Calculated properties

compound & space group & system & theory & remark & result \\
\hline
LaPdGaAl$_{2}$ & - & slab cut parallel to the (100) plane, thickness ≈ 9 Å, indexed as {100} in the underlying tetragonal cell, Tl substituted for the outermost Al & LDA & - & vacuum work function 4.3 eV \\
AcOH & No. 166 & substitutional nitrogen on the oxygen site, 1/8 substitution & r²SCAN & - & total spin moment m$_{s}$ of the cell 1 μ_B \\
Ba3ZrRu2O9 & P63/mmc & neutral Ba vacancy (site 1 of 2), 30-atom cell & r2SCAN-L & - & DOS near E$_{F}$ (about ±0.4 eV) 0.491 states/eV per atom \\
MoP$_{2}$ & No. 36 & substitutional titanium on the molybdenum site, 1/12 substitution & rev-vdW-DF2 & - & DOS near E$_{F}$ (about ±0.4 eV) 0.233 states/eV per atom \\
Pt$_{5}$NiGeSi$_{2}$ & No. 119 & - & vdW-DF2 & - & DOS near E$_{F}$ (about ±0.2 eV) 0.317 states/eV per atom \\
TiS3 & P21/m & Al substituting for S (site 2 of 3), 1 in 24 & rVV10 & - & substitution energy E$_{sub}$ 0.5 eV \\
NbSeO5 & P1 & Bi substituting for Nb (6-fold site), 1 in 4 & r2SCAN+rVV10 & - & substitution energy E$_{sub}$ 7.3 eV \\
ilmenite CdSnO$_{3}$ & No. 148 & substitutional rhenium on the cadmium site, 1/8 substitution & MS-PBEl & doubtful: the moment doesn't fit the electron count, so bands are partly filled on this k-mesh & total spin moment m$_{s}$ of the cell 2.612 μ_B; largest local magnetic moment (spin contribution) 2.215 μ_B \\
Sr$_{6}$IrRh & No. 38 & neutral strontium vacancy defect (site 4 of 4), 24-atom supercell & r2SCAN+D3(BJ) & - & DOS near E$_{F}$ (about ±0.4 eV) 0.558 states/eV per atom \\
Co$_{3}$Ga$_{4}$ & No. 166 & (0001) facet, 12.8-Å-thick slab & PBEsol & - & specific surface energy 1.5 J m-2 \\
CaGeTe$_{2}$ & No. 166 & substitutional phosphorus on the tellurium site, 1/14 substitution & r²SCAN & - & substitution energy E$_{sub}$ 1.4 eV \\
Hf$_{2}$ZrTiAsS$_{7}$ & No. 1 & middle impurity pair & rVV10 & - & calculated highest occupied to lowest unoccupied eigenvalue gap 0.000 eV \\